DFT results

Crystal, Space group, Theory, Mean electron effective mass [electron masses]
Sr2CaTe3, P-3m1, GGA-PBEsol, 0.33
tetragonal cesium silver zinc telluride CsAgZnTe2, "I-4m2, #119", GGA-PBEsol, 0.16